{"compound": "bare TiN(100) vs. amorphous SiO₂ (4.1 OH nm⁻²)", "system": "initial uptake of RuO4 after the inhibitor acetylacetone (enol) (100 Pa; a layer with a one-molecule gap in each cell wherever it stays), precursor partial pressure 10 Pa", "method": "transition-state theory on optB88-vdW//r2SCAN+rVV10 (no better than guessing on published processes)", "remark": "r2SCAN+rVV10 missed its lab check on sticking probabilities; first steps on ideal surfaces, not a film's selectivity; one patch of a glass that a learned potential made; the limits are for a further step that takes 1 s or no time; the slab has a lower form; this approach missed its lab check on selectivity; uptake on TiN(100) is rough", "lower limit of log10 of the uptake rate on TiN(100) over that on SiO₂ at 150 °C": 10.1, "lower limit of log10 of the uptake rate on TiN(100) over that on SiO₂ at 250 °C": 9.0, "lower limit of log10 of the uptake rate on TiN(100) over that on SiO₂ at 350 °C": 8.2, "upper estimate of the log10 relative uptake rate, TiN (100) versus SiO₂, at 150 °C": 22.2, "upper estimate of the log10 relative uptake rate, TiN (100) versus SiO₂, at 250 °C": 21.1, "upper estimate of the log10 relative uptake rate, TiN (100) versus SiO₂, at 350 °C": 20.3}